Formula & Symmetry & Functional & Result \\
\hline
Ba$_2$ZnPoO$_6$ & Fm-3m & r²SCAN & crystallographic density D$_x$ 7.49 g/cm3; energy relative to competing phases -42 meV/atom; cohesive energy E$_c$ 4.47 eV atom⁻¹ \\
K$_5$As$_4$ & I4$_1$/a & r2SCAN+rVV10 & crystallographic density D$_x$ 2.74 g/cm3; energy relative to competing phases 101 meV/atom; cohesive energy E$_c$ 2.36 eV atom⁻¹ \\
Y$_2$Co$_2$NiSi & Cmcm & r²SCAN & crystallographic density D$_x$ 6.78 g/cm3; energy relative to competing phases 85 meV/atom; cohesive energy E$_c$ 4.90 eV atom⁻¹; D(E$_F$) 0.50 per eV per atom \\
Ba2Si5N8 & Pmn21 & r²SCAN & crystallographic density D$_x$ 4.63 g/cm3; energy relative to competing phases -18 meV/atom; cohesive energy E$_c$ 5.75 eV atom⁻¹ \\
Zn$_3$BeO$_4$ & I-42m & r²SCAN & crystallographic density D$_x$ 5.42 g/cm3; energy relative to competing phases 39 meV/atom; cohesive energy E$_c$ 4.38 eV atom⁻¹ \\
RbNaLiTlF$_6$ & C2/c & r²SCAN & crystallographic density D$_x$ 4.75 g/cm3; energy relative to competing phases 71 meV/atom; cohesive energy E$_c$ 3.69 eV atom⁻¹ \\
Sr$_2$BiSbO$_6$ & P2$_1$/c & r²SCAN & crystallographic density D$_x$ 6.80 g/cm3; energy relative to competing phases 5 meV/atom; cohesive energy E$_c$ 4.78 eV atom⁻¹ \\
Y$_{16}$AuGa$_{15}$O$_{48}$ & P-1 & r2SCANh & crystallographic density D$_x$ 6.45 g/cm3; energy relative to competing phases 60 meV/atom \\